{"formula": "chalcopyrite magnesium germanium diarsenide(110) surface", "xc": "r2SCAN+rVV10", "ionization potential [eV]": 5.4}
{"formula": "orthorhombic BiSbS₃", "sg": "Pnma", "xc": "Kwant, on bands from HSE06 with spin-orbit coupling", "reverse tunneling current at VR = 0.3 V [log₁₀ of A/cm²]": -1.04}